First-principles data

PET-OMat-S (machine-learned potential) predicts that trigonal Ta₃Nb₂MoC₆ (#156) has a K0 of 305 GPa. PBEsol gives tetragonal ordered Sn₀.₅Ge₀.₅O₂ (#82) a K0 of 19 GPa. PBEsol predicts that V2MoFe (Fm-3m) has a K0 of 249 GPa. PET-MAD-S 1.6 (machine-learned potential) gives hexagonal NaInBiH (#186) a K0 of 25 GPa. r²SCAN predicts that hexagonal W₂GaC (#194) has a K0 of 223 GPa. SOGGA predicts that AlB6As7 (R3) has a K0 of 128 GPa. optPBE-vdW gives cubic CoCuP (#216) (on the lattice of CoCuAs) (remark: doubtful) a K0 of 66 GPa. PBEsol predicts that rhombohedral Ni₂CoAl₄ (#166) has a K0 of 128 GPa.